DFT results

r2SCAN predicts that As2Cu2Nb (space group P-3m1, no. 164) has a ρ of 7.557 g/cm³, an average nearest-neighbor distance of 2.440 angstrom, a unit cell dimension a of 3.813 angstrom, a cell parameter along the c axis of 6.455 angstrom and a ⟨d_NN⟩ (Nb site, 6-fold coordination) of 2.691 angstrom. r2SCAN predicts that CsNa2RbSSe (space group Imm2, no. 44) has a ρ of 3.368 g/cm³, an average nearest-neighbor distance of 3.093 angstrom, a unit cell dimension a of 6.851 angstrom, a unit-cell parameter b of 6.868 angstrom, a cell parameter along the c axis of 15.73 angstrom and a ⟨d_NN⟩ (Cs site, 9-fold coordination) of 3.648 angstrom. HSE06 predicts that K3NaCu2As2 (space group Pm) has a ρ of 3.224 g/cm³, an average nearest-neighbor distance of 2.812 angstrom, a unit cell dimension a of 6.133 angstrom, a unit-cell parameter b of 5.703 angstrom, a cell parameter along the c axis of 6.336 angstrom and a β angle of the conventional unit cell of 104.2 °. r2SCAN predicts that MgO6Pt3 (space group Cmmm, no. 65) has a ρ of 10.46 g/cm³, an average nearest-neighbor distance of 2.013 angstrom, a unit cell dimension a of 7.094 angstrom, a unit-cell parameter b of 9.910 angstrom, a cell parameter along the c axis of 3.187 angstrom and a ⟨d_NN⟩ (Mg site, 8-fold coordination) of 2.282 angstrom. HSE06 predicts that P4SiSnZn2 (space group I-4, no. 82) has a ρ of 3.990 g/cm³, an average nearest-neighbor distance of 2.325 angstrom, a unit cell dimension a of 5.533 angstrom, a cell parameter along the c axis of 10.91 angstrom and an average nearest-neighbor distance around P (CN = 4) of 2.388 angstrom. PBEsol gives ClN3Si (space group P2_1/m, no. 11) a ρ of 1.845 g/cm³, an average nearest-neighbor distance of 1.534 angstrom, a unit cell dimension a of 5.671 angstrom, a unit-cell parameter b of 3.176 angstrom, a cell parameter along the c axis of 10.64 angstrom and a β angle of the conventional unit cell of 97.42 °. HSE06 gives ZnHgSnGeP4 (space group I-4) a ρ of 5.350 g/cm³, an average nearest-neighbor distance of 2.393 angstrom, a unit cell dimension a of 5.695 angstrom, a cell parameter along the c axis of 11.13 angstrom, an average nearest-neighbor distance around Hg (CN = 4) of 2.552 angstrom and an average nearest-neighbor distance around Zn (CN = 4) of 2.396 angstrom. r2SCAN gives AlAu2Ca (space group P6_3/mmc, no. 194) a ρ of 9.194 g/cm³, an average nearest-neighbor distance of 2.776 angstrom, a unit cell dimension a of 4.464 angstrom, a cell parameter along the c axis of 9.651 angstrom and a ⟨d_NN⟩ (Ca site, 8-fold coordination) of 3.100 angstrom. r2SCAN predicts that Al4NP2Sb (space group P-4m2, no. 115) has a ρ of 3.321 g/cm³, an average nearest-neighbor distance of 2.269 angstrom, a unit cell dimension a of 3.823 angstrom, a cell parameter along the c axis of 10.46 angstrom and a ⟨d_NN⟩ (Al site, 4-fold coordination) of 2.334 angstrom. r2SCAN gives Sc3Al2GaN6 (space group P3m1) a ρ of 3.785 g/cm³, an average nearest-neighbor distance of 1.955 angstrom, a unit cell dimension a of 3.337 angstrom, a cell parameter along the c axis of 15.59 angstrom and a ⟨d_NN⟩ (Al site, 4-fold coordination) of 1.960 angstrom. r2SCAN gives AlHf2O (space group P6_3/mmc, no. 194) a ρ of 10.81 g/cm³, an average nearest-neighbor distance of 2.455 angstrom, a unit cell dimension a of 3.070 angstrom, a cell parameter along the c axis of 15.06 angstrom and a ⟨d_NN⟩ (Hf site, 3-fold coordination) of 2.309 angstrom. r2SCAN gives Zn5CdTe6 (space group P31m) a ρ of 5.631 g/cm³, an average nearest-neighbor distance of 2.660 angstrom, a unit cell dimension a of 7.559 angstrom, a cell parameter along the c axis of 7.181 angstrom, an average nearest-neighbor distance around Zn (CN = 4) of 2.653 angstrom and an average nearest-neighbor distance around Cd (CN = 4) of 2.819 angstrom. r2SCAN predicts that AlMo (space group Cmcm, no. 63) has a ρ of 6.757 g/cm³, an average nearest-neighbor distance of 2.601 angstrom, a unit cell dimension a of 2.735 angstrom, a unit-cell parameter b of 10.06 angstrom, a cell parameter along the c axis of 4.395 angstrom and a ⟨d_NN⟩ (Al site, 9-fold coordination) of 2.713 angstrom. r2SCAN gives ordered GaP0.75Sb0.25 (space group I-42m, no. 121) a ρ of 4.627 g/cm³, an average nearest-neighbor distance of 2.399 angstrom, a unit cell dimension a of 5.622 angstrom, a cell parameter along the c axis of 11.21 angstrom and a ⟨d_NN⟩ (Ga site, 4-fold coordination) of 2.435 angstrom. r2SCAN predicts that AgInLaSr (space group P4mm, no. 99) has a ρ of 6.127 g/cm³, an average nearest-neighbor distance of 3.352 angstrom, a unit cell dimension a of 3.872 angstrom, a cell parameter along the c axis of 8.120 angstrom and a ⟨d_NN⟩ (Ag site, 14-fold coordination) of 3.605 angstrom. r2SCAN predicts that Au2InPd (space group I-4m2, no. 119) has a ρ of 14.62 g/cm³, an average nearest-neighbor distance of 2.904 angstrom, a unit cell dimension a of 4.143 angstrom, a cell parameter along the c axis of 8.138 angstrom and a shortest interatomic distance involving Au of 2.904 angstrom. r2SCAN predicts that CuNbPt2 (space group P4/mmm, no. 123) has a ρ of 15.13 g/cm³, an average nearest-neighbor distance of 2.758 angstrom, a unit cell dimension a of 3.943 angstrom, a cell parameter along the c axis of 3.859 angstrom and a ⟨d_NN⟩ (Pt site, 12-fold coordination) of 2.768 angstrom. rVV10 gives C4O6 (space group P2_1/c, no. 14) a ρ of 2.147 g/cm³, an average nearest-neighbor distance of 1.290 angstrom, a unit cell dimension a of 4.726 angstrom, a unit-cell parameter b of 5.834 angstrom, a cell parameter along the c axis of 9.075 angstrom and a β angle of the conventional unit cell of 117.1 °. r2SCAN gives CdK2STe2Zn (space group Cm, no. 8) a ρ of 4.067 g/cm³, an average nearest-neighbor distance of 2.696 angstrom, a unit cell dimension a of 14.30 angstrom, a unit-cell parameter b of 4.438 angstrom, a cell parameter along the c axis of 8.237 angstrom and a β angle of the conventional unit cell of 122.0 °. r2SCAN predicts that PdPtY2 (space group Fm-3m, no. 225) has a ρ of 9.387 g/cm³, an average nearest-neighbor distance of 3.020 angstrom, a unit cell dimension a of 6.974 angstrom and a ⟨d_NN⟩ (Pt site, 8-fold coordination) of 3.020 angstrom. r2SCAN gives Cu5InAl4 (space group P4/mmm) a ρ of 6.497 g/cm³, an average nearest-neighbor distance of 2.586 angstrom, a unit cell dimension a of 2.927 angstrom, a cell parameter along the c axis of 16.13 angstrom and a Cu-site bond distance averaged over the first neighbor shell of 2.692 angstrom. r2SCAN predicts that CrV3 (space group Fm-3m, no. 225) has a ρ of 6.707 g/cm³, an average nearest-neighbor distance of 2.544 angstrom, a unit cell dimension a of 5.876 angstrom, an average nearest-neighbor distance around V (CN = 8) of 2.544 angstrom and an average nearest-neighbor distance around Cr (CN = 8) of 2.544 angstrom. r2SCAN predicts that PPtSr (space group P6_3/mmc, no. 194) has a ρ of 7.895 g/cm³, an average nearest-neighbor distance of 2.669 angstrom, a unit cell dimension a of 4.094 angstrom, a cell parameter along the c axis of 9.092 angstrom and a ⟨d_NN⟩ (Pt site, 3-fold coordination) of 2.364 angstrom. r2SCAN predicts that Y2SbSe (space group P4/mmm) has a ρ of 5.809 g/cm³, an average nearest-neighbor distance of 2.996 angstrom, a unit cell dimension a of 4.250 angstrom, a cell parameter along the c axis of 5.992 angstrom and a ⟨d_NN⟩ (Y site, 6-fold coordination) of 3.002 angstrom.